| Crystal | Symmetry | System | Functional | Result |
|---|---|---|---|---|
| orthorhombic ZrVGe₄ (zirconium vanadium germanide) | F222, no. 22 | - | DFT (PBEsol) | energy of formation -0.39 eV/atom |
| monoclinic ordered In₀.₆₂₅Ga₀.₃₇₅Te | C2, no. 5 | (100)-plane biaxial strain: +0.8% | DFT (PBEsol) | energy relative to the unstrained cell 0.487 meV/atom; mean in-plane stress, positive in tension 0.459 GPa |